Calculated properties

DFT-PBE run on Ge2Li5Mg [Pmmn, No. 59] finished: total magnetic moment per atom = 0.00 Bohr magnetons per atom